When the (011) face of ScHf₆TaGe₁₆ in Cmm2 is calculated with r2SCAN meta-GGA (remark: on the second side of (011), nearest to Ta), the r2SCAN H₂(g) dissociative chemisorption barrier is 0.25 eV.
We ran r2SCAN meta-GGA on the (150) surface of Ti3IrO in Cmcm and found that its E_surf is 2.09 J m-2.